Simulation summary

TASK run on near-interface V_O in a HfO₂/SiO₂/Si(001) heterostructure, 0.4 Å into amorphous SiO₂ from interface 3 (second SiO₂/HfO₂ interface), site bonded to 2 Hf and 1 Si (remark: one site in one model; one charge is only metastable; the same calculation in HSE06 missed its lab check) finished: thermodynamic charge-state transition energy (+1/0) from the top of the silicon valence band = -1.70 eV
HISS run on B_Si–H near the SiO₂-on-Si(001) interface, model 2, 0.6 Å into the a-SiO₂ from interface 1 (remark: one site in one model; one charge is only metastable; the same calculation in HSE06 missed its lab check) finished: thermodynamic charge-state transition energy (+2/0) from the top of the silicon valence band = -0.67 eV, thermodynamic charge-state transition energy (+1/0) from the top of the silicon valence band = -1.42 eV
r²SCAN run on V_N near the Si₂N₂O/Si(001) interface, site in the amorphous Si₂N₂O film, 3.3 Å off interface 1, CN = 3 (Si) (remark: one site in one model; the same calculation in HSE06 missed its lab check) finished: thermodynamic charge-state transition energy (+1/0) from the top of the silicon valence band = 0.22 eV
HSE06 run on Si vacancy near the Al₂O₃/Si(001) interface, 1.8 Å into the Si from interface 2, the lower (001) face of Si against Al2O3, at a site bonded to 4 Si (remark: one site in one model; a nearby site is lower; a lower state of another sort isn't counted; includes a wider rearrangement of the stack; the carrier is trapped on other atoms nearby; this method missed its lab check) finished: thermodynamic charge-state transition energy (-1/-2) from the top of the silicon valence band = 1.13 eV, trap level depth Ec − Et for the -1/-2 transition, relative to Ec of silicon = -0.01 eV, thermodynamic transition level ε(-1/-2) relative to the valence band maximum of amorphous Al₂O₃ = 4.56 eV, separation between the amorphous Al₂O₃ conduction-band edge and the -1/-2 trap level, EC − Et = 0.88 eV
HSE06 run on V_Si plus added H close to the interface between Si₃N₄ and Si(001), d_int = 3.8 Å (in Si, from interface #1) (remark: one site in one model; a broken-symmetry spin state; this method missed its lab check) finished: thermodynamic charge-state transition energy (0/-1) from the top of the silicon valence band = 0.84 eV, thermodynamic charge-state transition energy (-1/-2) from the top of the silicon valence band = 1.09 eV
r²SCAN run on O_i near the interfaces of the Hf₀.₅Zr₀.₅O₂/SiO₂/Si(001) stack, SiO₂/Si(001) interface 1 (upper Si face), 0.9 Å into the a-SiO₂, bound to 2 Si in the +1 charge state and 2 Si in the -2 state (remark: one site in one model; a metastable level in HSE06; its rebonding leaves an atom further out short of a bond; the defect moves or rebonds away from this site; not converged with the cell's size; the same calculation in HSE06 missed its lab check) finished: thermodynamic charge-state transition energy (0/-1) from the top of the silicon valence band = 0.58 eV
TASK run on O-vacancy–2H complex near the interface of a Si₄O₅N₂ overlayer on Si(001), 0.3 Å into the a-Si₄O₅N₂ from interface 1 (remark: one site in one model; one charge is only metastable; its depth differs with its charge; the same calculation in HSE06 missed its lab check) finished: thermodynamic charge-state transition energy (+1/0) from the top of the silicon valence band = -1.47 eV
HSE06 run on Si dangling-bond site (backing atoms Si, Si, O) with incorporated sulfur in the vicinity of the interface of HfO₂ with (001)-oriented Si, at a depth of 0.5 Å in Si, measured from interface 1 between its upper (001) face and HfO₂ (remark: one site in one model; a lower structure may be missing; the passivant also bonds to other atoms; the defect moves or rebonds away from this site; this method missed its lab check) finished: thermodynamic charge-state transition energy (+1/-1) from the top of the silicon valence band = 0.29 eV
HSE06 run on near-interface V_O in a ZrO₂/SiO₂/Si(001) heterostructure, a-ZrO₂ region, 4.7 Å from interface 3 (second interface of SiO₂ with ZrO₂), 3-fold coordinated to Zr (remark: one site in one model; one charge is only metastable; the defect moves or rebonds away from this site; a lower structure may be missing; this method missed its lab check) finished: thermodynamic charge-state transition energy (+2/+1) from the top of the silicon valence band = 2.32 eV, trap level depth Ec − Et for the +2/+1 transition, relative to Ec of silicon = -1.19 eV, thermodynamic transition level ε(+2/+1) relative to the valence band maximum of amorphous ZrO₂ = 5.54 eV, separation between the amorphous ZrO₂ conduction-band edge and the +2/+1 trap level, EC − Et = -0.48 eV, thermodynamic transition level ε(+2/+1) relative to the valence band maximum of amorphous SiO₂ = 6.17 eV, separation between the amorphous SiO₂ conduction-band edge and the +2/+1 trap level, EC − Et = 1.30 eV